Calculated properties

Task: estimate the HSE result for Mg3Zn3S2Se4 [Cm] (-1% uniaxial strain along [010]).
Answer: longest Se–X distance (X = first-shell neighbor) 2.592 angstrom and mean lateral strain ε_lat 0.310 %

Task: estimate the HSE result for MgCdZn2Se2S2 [C2] (-0.75% biaxial strain in the (001) plane).
Answer: longest Se–X distance (X = first-shell neighbor) 2.621 angstrom and perpendicular strain ε_⊥ along the (001) normal 0.813 %

Task: estimate the rVV10 result for ZrTiSe4 [P2/m] (-2% uniaxial strain along [010]).
Answer: longest Se–X distance (X = first-shell neighbor) 2.707 angstrom and mean lateral strain ε_lat 0.487 %

Task: estimate the rVV10 result for Ti2SSe3 [Pm, monoclinic] (+1.5% uniaxial strain along [100]).
Answer: longest Se–X distance (X = first-shell neighbor) 2.605 angstrom and mean lateral strain ε_lat -0.149 %

Q: What does r²SCAN+rVV10 give for TlGaSSe [C2/m] (+1.5% uniaxial strain along [100])?
A: The longest Se–X distance (X = first-shell neighbor) is 2.837 angstrom and the mean lateral strain ε_lat is -1.051 %.

Q: What does r²SCAN give for Y6C3Se2S [C2/m, monoclinic] (+1.5% biaxial strain in the (001) plane)?
A: The longest Se–X distance (X = first-shell neighbor) is 2.919 angstrom and the perpendicular strain ε_⊥ along the (001) normal is -0.807 %.

Q: What does HSE give for Zn4CdSe4Te [Imm2, orthorhombic] (at 1.5 GPa)?
A: The longest Se–X distance (X = first-shell neighbor) is 2.621 angstrom and the volumetric strain is -2.485 %.

Q: What does r²SCAN+D3(BJ) give for GeAsSe [Pnna, orthorhombic] (-1.5% biaxial strain in the (001) plane)?
A: The longest Se–X distance (X = first-shell neighbor) is 2.370 angstrom and the perpendicular strain ε_⊥ along the (001) normal is 1.336 %.